rocksalt VC was studied in optB88-vdW//rev-vdW-DF2 (remark: not checked against measurements), where its formation energy from the elements equals -0.50 eV atom⁻¹. When it is measured, the formation enthalpy is -101.7 kJ/mol (NaCl type, 298 K).